Computed values

PtCaBa (P4/nmm, #129) by MACE-MPA-0 (machine-learned potential) => C<sub>44</sub> 15.24 GPa, polycrystalline Poisson's ratio ν (Hill average) 0.352, polycrystalline longitudinal sound velocity 2.744 km/s, transverse sound velocity v<sub>t</sub> of the polycrystalline aggregate 1.312 km/s, θ<sub>D</sub> from elastic constants 138.3 K
Co3Pd2Ni3 (P3m1) by SevenNet-l3i5 (machine-learned potential) => C<sub>44</sub> 59.37 GPa, polycrystalline Poisson's ratio ν (Hill average) 0.368
CuRuYLa (F-43m, #216) by DFT-PBEsol => C<sub>44</sub> 21.72 GPa, polycrystalline Poisson's ratio ν (Hill average) 0.375, polycrystalline longitudinal sound velocity 3.976 km/s, transverse sound velocity v<sub>t</sub> of the polycrystalline aggregate 1.776 km/s, θ<sub>D</sub> from elastic constants 217.0 K
AlRbSbH (R3m, #160) by MACE-MPA-0 (machine-learned potential) => C<sub>44</sub> 13.67 GPa, polycrystalline Poisson's ratio ν (Hill average) 0.266, polycrystalline longitudinal sound velocity 3.647 km/s, transverse sound velocity v<sub>t</sub> of the polycrystalline aggregate 2.060 km/s, θ<sub>D</sub> from elastic constants 226.5 K
AlN (P42/mnm) by DFT-PBEsol => C<sub>44</sub> 100.4 GPa, polycrystalline Poisson's ratio ν (Hill average) 0.282, Vickers hardness (empirical model) 14.63 GPa, polycrystalline longitudinal sound velocity 10.11 km/s, transverse sound velocity v<sub>t</sub> of the polycrystalline aggregate 5.568 km/s, θ<sub>D</sub> from elastic constants 833.5 K [measured: AlN (P63mc): Poisson's ratio = 0.24 (ceramic), Knoop hardness = 1230 kgf/mm² (100 g load), longitudinal speed of sound = 10400 m/s, or 10.4 km/s (single crystal, thickness extensional mode); AlN (wurtzite, P63mc): transverse speed of sound = 6.333 km/s, Debye temperature = 1150 K]
AgY<sub>3</sub>Mg<sub>2</sub> (P4/mmm, #123) by PET-MAD-S 1.6 (machine-learned potential) => C<sub>44</sub> 34.92 GPa, polycrystalline Poisson's ratio ν (Hill average) 0.287, polycrystalline longitudinal sound velocity 4.181 km/s, transverse sound velocity v<sub>t</sub> of the polycrystalline aggregate 2.283 km/s, θ<sub>D</sub> from elastic constants 254.8 K
Zr4Ta4Rh (I4/mmm) by PET-OMat-S (machine-learned potential) => C<sub>44</sub> 21.20 GPa, highest Gamma-point phonon wavenumber of the calculated cell 177.3 cm^-1, mixing enthalpy with respect to I4/mmm Zr<sub>8</sub>Rh and I4/mmm Ta<sub>8</sub>Rh 161.6 meV/atom, polycrystalline Poisson's ratio ν (Hill average) 0.433, polycrystalline longitudinal sound velocity 3.752 km/s, transverse sound velocity v<sub>t</sub> of the polycrystalline aggregate 1.292 km/s
Al<sub>4</sub>InAsSb<sub>4</sub> (R3m, #160) by SevenNet-l3i5 (machine-learned potential) => C<sub>44</sub> 15.04 GPa, polycrystalline Poisson's ratio ν (Hill average) 0.339, Vickers hardness (empirical model) 2.554 GPa, polycrystalline longitudinal sound velocity 4.004 km/s, transverse sound velocity v<sub>t</sub> of the polycrystalline aggregate 1.977 km/s, θ<sub>D</sub> from elastic constants 212.4 K
MnPtCu2 (I4/mmm) by PET-OMat-S (machine-learned potential) => C<sub>44</sub> 84.21 GPa, polycrystalline Poisson's ratio ν (Hill average) 0.318, polycrystalline longitudinal sound velocity 4.420 km/s, transverse sound velocity v<sub>t</sub> of the polycrystalline aggregate 2.282 km/s, θ<sub>D</sub> from elastic constants 320.4 K
ZnHgCd<sub>2</sub>S<sub>4</sub> (I-42m, #121) by MACE-MPA-0 (machine-learned potential) => C<sub>44</sub> 28.31 GPa, highest Gamma-point phonon wavenumber of the calculated cell 276.0 cm^-1, polycrystalline Poisson's ratio ν (Hill average) 0.349, polycrystalline longitudinal sound velocity 3.865 km/s, transverse sound velocity v<sub>t</sub> of the polycrystalline aggregate 1.860 km/s, θ<sub>D</sub> from elastic constants 213.6 K
CsRb2Ag3Bi2 (R-3m) by PET-MAD-S 1.6 (machine-learned potential) => C<sub>44</sub> 11.46 GPa, polycrystalline Poisson's ratio ν (Hill average) 0.280, polycrystalline longitudinal sound velocity 2.138 km/s, transverse sound velocity v<sub>t</sub> of the polycrystalline aggregate 1.182 km/s, θ<sub>D</sub> from elastic constants 118.4 K
CoOsF6 (R-3) by DFT-PBEsol => C<sub>44</sub> 34.23 GPa, max. atomic spin moment m<sub>s</sub> 2.566 Bohr magnetons, polycrystalline longitudinal sound velocity 2.861 km/s, transverse sound velocity v<sub>t</sub> of the polycrystalline aggregate 1.967 km/s, θ<sub>D</sub> from elastic constants 269.4 K